r²SCAN run on Co2HfLu(110) slab (#225) finished: surface energy = 1.94 J/m2
PBE run on In3Y5(10-10) slab (#193) finished: surface energy = 1.00 J/m2
r2SCAN+rVV10 run on CaLi(100) slab (#221) finished: surface energy = 0.55 J/m2
r2SCAN+rVV10 run on PtLaP(105) slab (#109) finished: surface energy = 1.41 J/m2
r²SCAN run on IrAl3O6(01-12) slab (#146) finished: surface energy = 1.88 J/m2
r2SCAN+rVV10 run on ZnBa2PN(11-1) slab (#12) finished: surface energy = 0.59 J/m2
r²SCAN run on Zr3NaP4(0001) slab (#166), another cut finished: surface energy = 0.89 J/m2
r2SCAN+rVV10 run on GaSrGeH(0001) slab (#156) (remark: may be polar) finished: surface energy = 0.83 J/m2
PBE run on BaAu (Pm-3m), (111) surface finished: surface energy = 0.43 J/m2
r2SCAN+rVV10 run on chalcopyrite magnesium silicon diphosphide(103) slab finished: surface energy = 1.14 J/m2
r²SCAN run on ScCuSn (P63mc), (10-13) surface finished: surface energy = 1.45 J/m2
r²SCAN run on PtAcLaGe(001) slab (#38) finished: surface energy = 0.62 J/m2
r2SCAN+D4 run on LaTeBr(001) slab (#59) finished: surface energy = 0.08 J/m2
r2SCAN+rVV10 run on LiOsP (P4/nmm), (001) surface finished: surface energy = 0.63 J/m2
r2SCAN+rVV10 run on LaPt (Pm-3m), (211) surface finished: surface energy = 1.01 J/m2
r²SCAN run on BeDySi(10-13) slab (#194) finished: surface energy = 1.80 J/m2
r²SCAN run on NiDy2Si2(011) slab (#71) finished: surface energy = 1.23 J/m2
r2SCAN+rVV10 run on PtBa2(211) slab (#225) finished: surface energy = 0.61 J/m2
r²SCAN run on SrAuSi (I-4m2), (101) surface finished: surface energy = 0.88 J/m2
r2SCAN+rVV10 run on half-Heusler ZnNaAs(110) slab finished: surface energy = 0.37 J/m2
PBE run on Os (P63/mmc), (10-11) surface finished: surface energy = 3.47 J/m2
PBE run on Ru2CsAs2(001) slab (#139), another cut finished: surface energy = 0.49 J/m2
r²SCAN run on Hf10ScN12(2-1-11) slab (#162), another cut finished: surface energy = 2.18 J/m2
r2SCAN+rVV10 run on B2 ZnTi(211) slab (#221) finished: surface energy = 2.37 J/m2